First-principles data

r2SCAN+rVV10 run on Zr(NMe2)4 adsorbed on α-cristobalite SiO2(101) with 4.9 F per nm², coverage 0.61 per nm², reacted: split into ZrC6H18N3F (with F from the surface, on O and Si) and C2H6N (on Si), 1 Zr-N bond opened (remark: not checked against measurements; other products may be lower) finished: adsorption energy of the reacted state relative to the gas-phase molecule (negative if exothermic) = -1.33 eV
r2SCAN ΔSCF on r2SCAN+rVV10 geometries run on fluorinated m-HfO2(-111) slab with 18.3 F atoms per nm² of surface, surface O atom (bonded to 3 Hf; 3.3 Å below the adsorbate-free surface's top heavy atom; one of 2 alike) beside intact adsorbed Zr(NMe2)4, areal coverage of 0.76 per square nanometer (remark: its lab check passed, but had no case like this; the surface is metastable, as it has a lower form; a bond of the surface opens) finished: O 1s binding energy (referenced to the vacuum level of the adsorbate-free surface, calibrated to one measured line) = 537.49 eV, O 1s chemical shift referenced to the substrate's own O 1s line = -0.35 eV, initial-state O 1s chemical shift referenced to the substrate signal = -0.37 eV, final-state (screening) contribution to the O 1s binding energy shift from the substrate line = 0.02 eV